Relaxed structures from a DFT study of the etch step (*Si)SiBr3 + H(g) → *Si• + SiHBr3(g) (H• breaking the last Si-Si back bond) on Si(111), with one H on each top Si atom

They can include metastable forms, forms that only their symmetry keeps from distorting, and reference structures, such as a clean host or a free molecule. Many lattices were held, and may come from another functional. Learned potentials proposed many of the starting structures, and made any amorphous part.

A slab (3 Br, 18 H and 55 Si atoms, net moment 1 μB), relaxed in r2SCAN+rVV10 with the first 27 atoms held:
76
Lattice="11.531 0 0 -5.7655 9.9861 0 0 0 27.5" pbc="T T F"
H 1.922 1.11 6
H 5.765 1.11 6
H 9.609 1.11 6
H 0 4.438 6
H 3.844 4.438 6
H 7.687 4.438 6
H -1.922 7.767 6
H 1.922 7.767 6
H 5.766 7.767 6
Si 1.922 1.11 7.496
Si 5.765 1.11 7.496
Si 9.609 1.11 7.496
Si 0 4.438 7.496
Si 3.844 4.438 7.496
Si 7.687 4.438 7.496
Si -1.922 7.767 7.496
Si 1.922 7.767 7.496
Si 5.766 7.767 7.496
Si 0 0 8.28
Si 3.844 0 8.28
Si 7.687 0 8.28
Si -1.922 3.329 8.28
Si 1.922 3.329 8.28
Si 5.766 3.329 8.28
Si -3.844 6.657 8.28
Si 0 6.657 8.28
Si 3.844 6.657 8.28
Si 3.845 0.009 10.621
Si 7.692 0.002 10.627
Si 11.527 0.002 10.625
Si 1.924 3.329 10.636
Si 5.765 3.329 10.636
Si 9.609 3.324 10.627
Si 0.009 6.652 10.621
Si 3.844 6.656 10.636
Si 7.68 6.652 10.622
Si 0.001 2.219 11.422
Si 3.844 2.223 11.437
Si 7.688 2.219 11.424
Si -1.921 5.55 11.38
Si 1.928 5.544 11.437
Si 5.761 5.545 11.437
Si -3.841 8.875 11.377
Si -0.001 8.874 11.379
Si 3.845 8.875 11.422
Si -1.922 5.556 13.712
Si -3.837 8.871 13.708
Si -0.008 8.871 13.711
Si 0.001 2.219 13.776
Si 3.844 2.206 13.804
Si 7.689 2.217 13.778
Si 1.911 5.553 13.803
Si 5.775 5.552 13.805
Si 3.844 8.875 13.777
Si 1.914 1.078 14.519
Si 5.775 1.078 14.519
Si 9.612 1.107 14.536
Si -0.03 4.445 14.522
Si 7.718 4.444 14.521
Si -1.923 7.767 14.487
Si 1.9 7.788 14.521
Si 5.787 7.787 14.521
Si 3.842 4.437 14.568
H 1.903 0.976 16.005
H 5.787 0.974 16.005
H 9.614 1.107 16.032
H -0.113 4.485 16.009
H 7.81 4.485 16.007
H -1.923 7.767 15.982
H 1.822 7.841 16.008
H 5.87 7.842 16.008
Si 3.835 4.44 16.924
Br 2.053 3.413 17.758
Br 5.61 3.415 17.77
Br 3.833 6.497 17.757
H 3.679 4.555 20.403

A slab (3 Br, 18 H and 55 Si atoms, net moment 1 μB), relaxed in r2SCAN+rVV10 with the first 27 atoms held:
76
Lattice="11.531 0 0 -5.7655 9.9861 0 0 0 27.5" pbc="T T F"
H 1.922 1.11 6
H 5.765 1.11 6
H 9.609 1.11 6
H 0 4.438 6
H 3.844 4.438 6
H 7.687 4.438 6
H -1.922 7.767 6
H 1.922 7.767 6
H 5.766 7.767 6
Si 1.922 1.11 7.496
Si 5.765 1.11 7.496
Si 9.609 1.11 7.496
Si 0 4.438 7.496
Si 3.844 4.438 7.496
Si 7.687 4.438 7.496
Si -1.922 7.767 7.496
Si 1.922 7.767 7.496
Si 5.766 7.767 7.496
Si 0 0 8.28
Si 3.844 0 8.28
Si 7.687 0 8.28
Si -1.922 3.329 8.28
Si 1.922 3.329 8.28
Si 5.766 3.329 8.28
Si -3.844 6.657 8.28
Si 0 6.657 8.28
Si 3.844 6.657 8.28
Si -0.001 0.001 10.626
Si 3.843 0.001 10.623
Si 7.689 0.001 10.628
Si -1.922 3.327 10.628
Si 1.924 3.329 10.633
Si 5.764 3.33 10.634
Si 0.001 6.656 10.622
Si 3.844 6.655 10.633
Si 7.686 6.657 10.623
Si 0.001 2.219 11.414
Si 3.844 2.216 11.422
Si 7.687 2.219 11.416
Si -1.922 5.55 11.4
Si 1.921 5.549 11.42
Si 5.769 5.549 11.423
Si -3.842 8.876 11.402
Si -0.001 8.875 11.399
Si 3.845 8.876 11.414
Si -1.923 5.55 13.744
Si -3.84 8.875 13.746
Si -0.002 8.875 13.742
Si 0.002 2.219 13.766
Si 3.845 2.216 13.782
Si 7.688 2.219 13.768
Si 1.919 5.549 13.78
Si 5.768 5.549 13.783
Si 3.845 8.875 13.766
Si 1.92 1.1 14.524
Si 5.77 1.098 14.523
Si 9.612 1.108 14.524
Si -0.01 4.44 14.52
Si 3.842 4.438 14.479
Si 7.699 4.44 14.525
Si -1.92 7.767 14.511
Si 1.915 7.775 14.52
Si 5.774 7.774 14.524
H 1.912 1.064 16.018
H 5.781 1.058 16.016
H 9.613 1.108 16.021
H 7.736 4.45 16.018
H -0.05 4.453 16.014
H -1.918 7.766 16.006
H 1.884 7.804 16.013
H 5.802 7.801 16.017
Br 5.572 3.409 18.144
Br 3.793 6.537 18.146
Br 1.977 3.432 18.165
Si 3.785 4.462 18.867
H 3.797 4.468 20.336

A slab (3 Br, 18 H and 55 Si atoms, net moment 1 μB), relaxed in r2SCAN+rVV10 with the first 27 atoms held:
76
Lattice="11.531 0 0 -5.7655 9.9861 0 0 0 27.5" pbc="T T F"
H 1.922 1.11 6
H 5.765 1.11 6
H 9.609 1.11 6
H 0 4.438 6
H 3.844 4.438 6
H 7.687 4.438 6
H -1.922 7.767 6
H 1.922 7.767 6
H 5.766 7.767 6
Si 1.922 1.11 7.496
Si 5.765 1.11 7.496
Si 9.609 1.11 7.496
Si 0 4.438 7.496
Si 3.844 4.438 7.496
Si 7.687 4.438 7.496
Si -1.922 7.767 7.496
Si 1.922 7.767 7.496
Si 5.766 7.767 7.496
Si 0 0 8.28
Si 3.844 0 8.28
Si 7.687 0 8.28
Si -1.922 3.329 8.28
Si 1.922 3.329 8.28
Si 5.766 3.329 8.28
Si -3.844 6.657 8.28
Si 0 6.657 8.28
Si 3.844 6.657 8.28
Si 3.844 0.007 10.621
Si 7.692 0.001 10.626
Si 11.526 0.002 10.626
Si 1.923 3.328 10.636
Si 5.765 3.327 10.637
Si 9.609 3.324 10.627
Si 0.01 6.651 10.621
Si 3.844 6.655 10.636
Si 7.68 6.652 10.621
Si 0.001 2.219 11.422
Si 3.844 2.222 11.436
Si 7.688 2.217 11.424
Si 1.928 5.543 11.438
Si 5.762 5.544 11.435
Si -1.92 5.55 11.378
Si -3.841 8.874 11.376
Si -0.001 8.873 11.379
Si 3.845 8.874 11.422
Si -1.922 5.557 13.709
Si -3.837 8.871 13.707
Si -0.008 8.871 13.71
Si -0.001 2.219 13.777
Si 3.842 2.205 13.803
Si 7.688 2.216 13.779
Si 1.911 5.553 13.805
Si 5.775 5.551 13.802
Si 3.845 8.875 13.776
Si 1.912 1.077 14.518
Si 5.773 1.077 14.52
Si 9.611 1.107 14.536
Si -0.031 4.445 14.52
Si 7.718 4.444 14.518
Si -1.923 7.766 14.485
Si 1.902 7.789 14.52
Si 5.788 7.786 14.518
Si 3.843 4.437 14.568
H 1.903 0.975 16.004
H 5.781 0.976 16.007
H 9.611 1.105 16.031
H -0.122 4.486 16.006
H 7.81 4.49 16.004
H -1.924 7.767 15.98
H 1.824 7.849 16.007
H 5.87 7.846 16.005
Si 3.848 4.433 16.924
Br 5.635 3.402 17.746
Br 2.073 3.397 17.761
Br 3.849 6.479 17.78
H 4.039 4.06 20.305

A slab (3 Br, 18 H and 55 Si atoms, net moment 1 μB), relaxed in r2SCAN+rVV10 with the first 27 atoms held:
76
Lattice="11.531 0 0 -5.7655 9.9861 0 0 0 27.5" pbc="T T F"
H 1.922 1.11 6
H 5.765 1.11 6
H 9.609 1.11 6
H 0 4.438 6
H 3.844 4.438 6
H 7.687 4.438 6
H -1.922 7.767 6
H 1.922 7.767 6
H 5.766 7.767 6
Si 1.922 1.11 7.496
Si 5.765 1.11 7.496
Si 9.609 1.11 7.496
Si 0 4.438 7.496
Si 3.844 4.438 7.496
Si 7.687 4.438 7.496
Si -1.922 7.767 7.496
Si 1.922 7.767 7.496
Si 5.766 7.767 7.496
Si 0 0 8.28
Si 3.844 0 8.28
Si 7.687 0 8.28
Si -1.922 3.329 8.28
Si 1.922 3.329 8.28
Si 5.766 3.329 8.28
Si -3.844 6.657 8.28
Si 0 6.657 8.28
Si 3.844 6.657 8.28
Si 0.001 0 10.62
Si 3.845 0.007 10.628
Si 7.687 0 10.621
Si -1.921 3.33 10.621
Si 1.928 3.331 10.635
Si 5.762 3.331 10.635
Si 0.009 6.653 10.628
Si 3.846 6.652 10.635
Si 7.681 6.653 10.628
Si 0.001 2.219 11.397
Si 3.845 2.223 11.445
Si 7.69 2.218 11.398
Si 1.929 5.544 11.446
Si 5.763 5.545 11.446
Si -1.92 5.551 11.395
Si -3.84 8.875 11.395
Si -0.001 8.874 11.395
Si 3.845 8.877 11.397
Si -0.003 2.216 13.738
Si 7.695 2.216 13.738
Si -1.921 5.551 13.736
Si -3.837 8.874 13.734
Si -0.002 8.875 13.736
Si 3.844 8.882 13.738
Si 3.846 2.209 13.816
Si 1.916 5.552 13.817
Si 5.775 5.552 13.817
Si 1.9 1.094 14.518
Si 5.793 1.095 14.519
Si 9.612 1.109 14.508
Si -0.022 4.424 14.519
Si 7.715 4.424 14.52
Si -1.919 7.766 14.508
Si 1.923 7.794 14.519
Si 5.768 7.795 14.516
Si 3.846 4.437 14.592
H 1.826 1.048 16.005
H 5.863 1.053 16.007
H 9.612 1.11 16.002
H -0.096 4.386 16.007
H 7.786 4.384 16.009
H -1.92 7.766 16.004
H 1.919 7.877 16.007
H 5.773 7.887 16.003
Si 3.851 4.425 16.973
Br 3.847 2.371 17.816
Br 2.085 5.447 17.841
Br 5.628 5.444 17.829
H 4.262 4.108 20.322

A slab (3 Br, 18 H and 55 Si atoms, net moment 1 μB), relaxed in r2SCAN+rVV10 with the first 27 atoms held:
76
Lattice="11.531 0 0 -5.7655 9.9861 0 0 0 27.5" pbc="T T F"
H 1.922 1.11 6
H 5.765 1.11 6
H 9.609 1.11 6
H 0 4.438 6
H 3.844 4.438 6
H 7.687 4.438 6
H -1.922 7.767 6
H 1.922 7.767 6
H 5.766 7.767 6
Si 1.922 1.11 7.496
Si 5.765 1.11 7.496
Si 9.609 1.11 7.496
Si 0 4.438 7.496
Si 3.844 4.438 7.496
Si 7.687 4.438 7.496
Si -1.922 7.767 7.496
Si 1.922 7.767 7.496
Si 5.766 7.767 7.496
Si 0 0 8.28
Si 3.844 0 8.28
Si 7.687 0 8.28
Si -1.922 3.329 8.28
Si 1.922 3.329 8.28
Si 5.766 3.329 8.28
Si -3.844 6.657 8.28
Si 0 6.657 8.28
Si 3.844 6.657 8.28
Si 3.845 0.009 10.622
Si 7.692 0.002 10.627
Si 11.527 0.002 10.626
Si 1.924 3.328 10.636
Si 5.766 3.329 10.636
Si 9.61 3.323 10.626
Si 0.011 6.652 10.621
Si 3.844 6.656 10.636
Si 7.681 6.652 10.622
Si 0.002 2.218 11.422
Si 3.845 2.224 11.436
Si 7.689 2.219 11.423
Si -1.919 5.55 11.379
Si 1.929 5.544 11.437
Si 5.762 5.545 11.437
Si -3.84 8.875 11.378
Si 0 8.874 11.38
Si 3.845 8.875 11.424
Si -1.92 5.557 13.71
Si -3.836 8.872 13.709
Si -0.007 8.872 13.712
Si 0.001 2.218 13.776
Si 3.845 2.207 13.803
Si 7.69 2.218 13.777
Si 1.913 5.553 13.804
Si 5.776 5.552 13.804
Si 3.845 8.875 13.779
Si 1.915 1.079 14.52
Si 5.776 1.08 14.521
Si 9.612 1.108 14.536
Si -0.028 4.445 14.52
Si 7.72 4.445 14.519
Si -1.921 7.767 14.487
Si 1.901 7.787 14.521
Si 5.79 7.787 14.52
Si 3.844 4.436 14.569
H 1.903 0.979 16.006
H 5.786 0.982 16.007
H 9.612 1.11 16.032
H -0.118 4.484 16.007
H 7.813 4.486 16.005
H -1.923 7.766 15.981
H 1.82 7.841 16.008
H 5.874 7.844 16.007
Si 3.844 4.44 16.927
Br 3.841 6.505 17.743
Br 2.071 3.415 17.78
Br 5.628 3.426 17.772
H 3.883 4.82 20.271
